{"formula": "hexagonal Al3NiNb2", "sg": "P63/mmc", "case": "neutral Al vacancy, 36-atom cell, from the pure elements", "xc": "GGA-PBEsol", "ΔEf [eV]": 3.14}
{"formula": "rhombohedral ScLu2YO6", "sg": "R3", "case": "neutral Lu vacancy (site 2 of 2), 30-atom cell, from the pure elements", "xc": "GGA-PBEsol", "ΔEf [eV]": 13.25}
{"formula": "tetragonal Co2Fe5Mn", "sg": "I4/mmm", "case": "neutral interstitial B atom, 32-atom cell, from the pure elements", "xc": "PET-OMat-S (machine-learned potential)", "ΔEf [eV]": 1.07}
{"formula": "orthorhombic Ga3NP2", "sg": "Imm2", "case": "neutral Ga vacancy (next to 2 N and 2 P), 30-atom cell, from the pure elements", "xc": "r2SCAN+D3(BJ)", "ΔEf [eV]": 4.16}
{"formula": "orthorhombic ZrPbSc2O6", "sg": "Pmn21", "case": "neutral Zr vacancy, 40-atom cell, from the pure elements", "xc": "GGA-PBEsol", "ΔEf [eV]": 10.67}
{"formula": "monoclinic Al8CuMoTa", "sg": "Cm", "case": "neutral antisite Cu on the Al sublattice (next to 7 Al, 3 Cu and 2 Mo), 33-atom cell, from the pure elements", "xc": "r²SCAN", "ΔEf [eV]": 0.43}
{"formula": "Mn2IrRhCo2Al2", "sg": "P-4m2", "case": "neutral Co-on-Al antisite, 32-atom cell, from the pure elements", "xc": "GGA-PBEsol", "ΔEf [eV]": 2.49}
{"formula": "cubic Rh4LaMg", "sg": "F-43m", "case": "neutral Mg vacancy, 24-atom cell, from the pure elements", "xc": "HSE", "remark": "doubtful: it includes the strain energy of another functional's geometry", "ΔEf [eV]": 1.59}
{"formula": "YTaAl", "sg": "P4/nmm", "case": "neutral Y vacancy, 24-atom cell, from the pure elements", "xc": "BLYP", "remark": "doubtful: it includes the strain energy of another functional's geometry", "ΔEf [eV]": 2.50}
{"formula": "orthorhombic Nb12TaSb3", "sg": "Pmmm", "case": "neutral Nb vacancy (site 1 of 5), 32-atom cell, from the pure elements", "xc": "r2SCAN+SOC", "remark": "doubtful: it includes the strain energy of another functional's geometry", "ΔEf [eV]": 3.62}
{"formula": "cubic Cu3AsS4", "sg": "P-43m", "case": "neutral interstitial Zn atom, 32-atom cell, from the pure elements", "xc": "GGA-PBEsol", "remark": "doubtful: a label or description may not fit the structure that was computed", "ΔEf [eV]": 0.33}
{"formula": "hexagonal Ni6TaHf", "sg": "P-6m2", "case": "neutral Ni vacancy (site 1 of 2), 24-atom cell, from the pure elements", "xc": "r2SCAN+rVV10", "ΔEf [eV]": 1.89}
{"formula": "cubic La7Mg", "sg": "Fm-3m", "case": "neutral antisite Mg on the La sublattice (next to 12 La), 32-atom cell, Mg-rich", "xc": "r²SCAN", "ΔEf [eV]": -0.10}
{"formula": "NbWV2S8", "sg": "Pmm2", "case": "neutral S vacancy (next to 2 Nb and 1 V), 24-atom cell, from the pure elements", "xc": "vdW-DF-cx", "remark": "doubtful: it includes the strain energy of another functional's geometry", "ΔEf [eV]": 2.87}
{"formula": "Cd4ZnSeTe4", "sg": "Cm", "case": "neutral Cd vacancy (site 2 of 4), 30-atom cell, from the pure elements", "xc": "GGA-PBEsol", "ΔEf [eV]": 2.50}
{"formula": "orthorhombic ordered AlAs0.75Sb0.25", "sg": "I212121", "case": "neutral Al vacancy (next to 2 As and 2 Sb), 32-atom cell, from the pure elements", "xc": "HSE", "remark": "doubtful: it includes the strain energy of another functional's geometry", "ΔEf [eV]": 3.69}
{"formula": "trigonal NbSi4C5", "sg": "P3m1", "case": "neutral interstitial Li atom, 70-atom cell, from the pure elements", "xc": "TPSS", "remark": "doubtful: it includes the strain energy of another functional's geometry", "ΔEf [eV]": 0.58}
{"formula": "tetragonal La5BaS8", "sg": "I-4", "case": "neutral antisite Ba on the La sublattice (site 1 of 2), 28-atom cell, from the pure elements", "xc": "MS1", "remark": "doubtful: it includes the strain energy of another functional's geometry", "ΔEf [eV]": -0.25}
{"formula": "triclinic La6P3As2Bi", "sg": "P-1", "case": "neutral As interstitial, 36-atom cell, from the pure elements", "xc": "r²SCAN", "ΔEf [eV]": 1.45}
{"formula": "rhombohedral Ag2Sr3", "sg": "R-3", "case": "neutral antisite Ag on the Sr sublattice (4-fold site), 30-atom cell, Ag-rich", "xc": "MACE-MPA-0 (machine-learned potential)", "ΔEf [eV]": 0.44}
{"formula": "monoclinic Al7Cu5Zr", "sg": "C2", "case": "neutral antisite Al on the Cu sublattice (next to 6 Al and 4 Cu), 26-atom cell, from the pure elements", "xc": "HSE", "remark": "doubtful: it includes the strain energy of another functional's geometry", "ΔEf [eV]": 0.77}
{"formula": "WPt5", "sg": "Cmmm", "case": "neutral W vacancy, 36-atom cell, Pt-rich", "xc": "r²SCAN", "ΔEf [eV]": -0.19}
{"formula": "rhombohedral CoIrZr2", "sg": "R-3m", "case": "neutral Zr vacancy, 32-atom cell, from the pure elements", "xc": "GGA-PBEsol", "ΔEf [eV]": 2.56}
{"formula": "tetragonal actinium oxybromide", "sg": "P4/nmm", "case": "neutral Ac interstitial, 24-atom cell, from the pure elements", "xc": "DFT-LDA", "remark": "doubtful: it includes the strain energy of another functional's geometry", "ΔEf [eV]": 7.31}
{"formula": "hexagonal GaY4N3", "sg": "P63/mmc", "case": "neutral N interstitial, 48-atom cell, from the pure elements", "xc": "HSE", "remark": "doubtful: it includes the strain energy of another functional's geometry", "ΔEf [eV]": 0.42}
{"formula": "ScMo3Fe8", "sg": "P3m1", "case": "neutral Mo vacancy (next to 12 Fe and 4 Mo), 36-atom cell, from the pure elements", "xc": "r2SCAN+rVV10", "remark": "doubtful", "ΔEf [eV]": 3.51}
{"formula": "cubic ZnCuNiZr", "sg": "F-43m", "case": "neutral Ni vacancy, 32-atom cell, from the pure elements", "xc": "GGA-PBEsol", "ΔEf [eV]": 1.00}
{"formula": "triclinic Nb2AlTiC4", "sg": "P-1", "case": "neutral C vacancy (next to 1 Al, 3 Nb and 2 Ti), 32-atom cell, from the pure elements", "xc": "HSE", "remark": "doubtful: it includes the strain energy of another functional's geometry", "ΔEf [eV]": 0.35}
{"formula": "HfMnIrRh", "sg": "F-43m", "case": "neutral Rh-on-Mn antisite, 32-atom cell, from the pure elements", "xc": "r²SCAN", "ΔEf [eV]": 1.63}
{"formula": "tetragonal RuAsO4", "sg": "I41md", "case": "neutral As vacancy, 24-atom cell, from the pure elements", "xc": "GGA-PBEsol", "ΔEf [eV]": 2.68}
{"formula": "cubic Cr5V3", "sg": "Im-3m", "case": "neutral antisite vanadium on the Cr sublattice (next to 8 Cr), 32-atom cell, Cr-rich", "xc": "r2SCAN+rVV10", "ΔEf [eV]": -0.49}
{"formula": "Nb5SnGe2", "sg": "Fmmm", "case": "neutral Sn interstitial, 32-atom cell, from the pure elements", "xc": "r2SCAN+D3(BJ)-ATM", "ΔEf [eV]": 5.31}